hybrid DFT (HSE06) predicts that ordered Ga$_{0.125}$Al$_{0.875}$As (P3m1, No. 156) has a theoretical electronic band gap of 2.09 eV.

DFT (PBEsol) gives SrNi$_2$As$_2$ (P-3m1, No. 164) a D(E) averaged from about 0.2 eV below to about 0.2 eV above E$_F$ of 0.601 states/eV per atom, a Drude plasma energy ħω_p averaged over directions of 4.589 eV, an intraband plasma frequency ω$_p$ (E ∥ ab) of 4.980 eV, an ω$_p$ ∥ c of 3.686 eV, a product of resistivity and electron mean free path, averaged over directions of 12.61 10⁻¹⁶ Ω m² and a ρλ perpendicular to the c-axis of 10.72 10⁻¹⁶ Ω m².

DFT (PBEsol) predicts that K$_2$NaTlI$_4$ (P2/m, No. 10) has a formation energy of -1.34 eV per atom.

CHGNet 0.3.0 (machine-learned potential) gives CaYIrRh3 (R3m) (+1.2% shear strain between [0001] and [1-100]) (remark: without LO-TO splitting) an ω$_{max}$(Γ) of 203 1/cm.